Simulation summary

With r2SCAN+rVV10, we obtain for the band of the Si-Cl stretch of Cl bonded to Si (2 modes per cell) at the reacting site after the step SiH2Cl2(g) → SiH2Cl* + Cl* (at the two atoms of one dimer (bare Si and bare Sn)) on otherwise H-covered Si(001)-2×1 (2.4 nm² cell) (remark: the product may have lower forms) a mean bond length ⟨r⟩ of the stretching bonds of 2.071 Å and a longitudinal interatomic force constant (Cartesian IFC) of the bond of 14.0 eV/Å².
Calculations on the band of the O-H stretch of OH bonded to Hf (one mode per cell) at the reacting site after the step Hf-O-H* + HfCl4 → Hf-O-HfCl3* + HCl (earlier: HfCl4 binds at O-H and loses Cl as HCl, then H2O replaces the grafted group's Cl with OH, releasing HCl (three times)) on (101) surface of α-cristobalite SiO2 with 4.9 Q³ silanols/nm² (1.6 nm² cell) with r2SCAN+rVV10 (remark: the product may have lower forms) yield a mean bond length ⟨r⟩ of the stretching bonds of 0.958 Å and a longitudinal interatomic force constant (Cartesian IFC) of the bond of 51.3 eV/Å².
Calculations on the band of the C-H stretch of CH bonded to two C (the higher in wavenumber of 2 such; one mode per cell) at the reacting site after the step O-H* + Hf(MeCp)2Me(OMe) → O-Hf(MeCp)2(OMe)* + CH4 on α-Al2O3(0001) (hydroxylated, bridging OH: 15.3 nm⁻²) (1.4 nm² cell) with r2SCAN+rVV10 (remark: the product may have lower forms) yield a mean bond length ⟨r⟩ of the stretching bonds of 1.081 Å and a longitudinal interatomic force constant (Cartesian IFC) of the bond of 33.1 eV/Å².
With PBEsol, we obtain for the band of the antisymmetric C-H stretch of CH3 bonded to C (4 modes per cell) at the reacting site after the step N-H* + Hf(MeCp)2Me(OMe) → N-Hf(MeCp)2(OMe)* + CH4 on β-Si3N4(0001) with 6.0 NH2 and 6.0 NH per nm² (1.5 nm² cell) (remark: the product may have lower forms) a mean bond length ⟨r⟩ of the stretching bonds of 1.103 Å.